formula	space group	system	method	remark	isotropic ⁹¹Zr hyperfine coupling a [MHz]
HfZrO4 (HZO)	Pc, No. 7	complex of a Si atom occupying a Hf lattice site and a N atom occupying an O lattice site (Si_Hf–N_O), polar orthorhombic phase, Hf and Zr in alternate (001) planes, charge 0, spin 1/2, on the O site with 2 Hf and 1 Zr at a mean 2.11 Å, about C1 symmetry, nucleus: Zr with 6 O at 2.11 to 2.31 Å and 1 N at 2.32 Å, 2.32 Å from the atom with the most spin	r²SCAN on HSE06 geometries	this charge is never the stable one; the isotropic part is numerically unsure by about 3 MHz; the isotropic part lacks core polarization; in a test radical the isotropic part was over 25% off the all-electron value	14.5